DFT results

La$_4$Au$_3$Li (space group Pmm2)
functional: WC
average DOS within approximately ±0.4 eV of the Fermi level: 1.029 states/eV per atom